Simulation summary

r2SCAN on r2SCAN+rVV10 geometries run on a-Al2O3 (7.2 OH/nm²), surface Al atom (bonded to 4 O, and to F of the adsorbate; 1.1 Å below the adsorbate-free surface's top heavy atom) beside reacted HF (split into F (on Al) and H (on O)), areal coverage of 0.90 per square nanometer (remark: one small patch, and a learned potential made the glass; the surface is metastable, as it has a lower form; other products may be lower) finished: ground-state QTAIM charge of Al = 2.52 e, Q_Bader of Al (final state, incl. core-hole charge) = 2.98 e